Calculated properties

amorphous SiO2 with 4.1 × 10¹⁴ OH groups/cm², reaction O-H* + O-Ga(NMe2)2* → (O)2Ga(NMe2)* + HNMe2 (later ligand exchange; following O-H* + Ga(NMe2)3 → O-Ga(NMe2)2* + HNMe2; the grafted Ga is bonded to one O and one OH of the surface), 1.45 nm² cell; rev-vdW-DF2//r2SCAN+rVV10 (remark: not checked against measurements; one patch of a glass that a learned potential made; the starting surface has a lower form); reaction energy to the separated products 2.08 eV; ΔE_r (to separated products, best site found) 0.46 eV; energy change to the adsorbed products, before desorption -0.17 eV; ΔE_des (gaseous product) 2.24 eV